{"compound": "C", "space_group": "Fd-3m", "system": "platinum on a lattice site, charge -1, spin 3/2, about Td symmetry, nucleus: C with 3 C at 1.49 Å and 1 Pt at 1.88 Å, 1.88 Å from the atom with the most spin, mean of 4 alike", "method": "PBEsol on HSE06 geometries", "carbon-13 contact hyperfine coupling [MHz]": 4.00, "axial component b of the carbon-13 hyperfine tensor (A∥ = a + 2b) [MHz]": 10.4, "atomic spin population (Voronoi partitioning) [electrons]": 0.277}